Computed values

[SevenNet-l3i5 (machine-learned potential)] HgCdCuAs₂O₈ [P1, triclinic]: θ_D from elastic constants = 241.5 K
[PET-OMAD-S (machine-learned potential)] GaIn₂NAs₂ [Imm2, orthorhombic]: θ_D from elastic constants = 276.9 K
[DFT (PBEsol)] Ca3SrTa2O9 [P63/m]: θ_D from elastic constants = 393.1 K
[HSE12s] Ta₂BaSe₆ [P3̄1m, trigonal]: θ_D from elastic constants = 141.6 K
[PET-OMAD-S (machine-learned potential)] In3AlP2Sb2 [Cm]: θ_D from elastic constants = 241.0 K
[PET-OMat-S (machine-learned potential)] AlGa₅As₆ [C222, orthorhombic]: θ_D from elastic constants = 327.4 K
[DFT (PBEsol)] W2Al [P-3m1]: θ_D from elastic constants = 354.9 K
[DFT (PBEsol)] manganese(II) carbodiimide [P6̄m2, hexagonal]: θ_D from elastic constants = 450.8 K